When ReSnW [I4/mmm, tetragonal] is calculated with DFT (PBEsol), the volume is 18.0 Å³/atom.

When a (100)-oriented film of Ni6Sc2Si (thickness ≈ 8 Å, indices referred to the ordered cell, Co substituted for the outermost Ni) is calculated with HSEsol, the computed band-gap energy is 0.00 eV.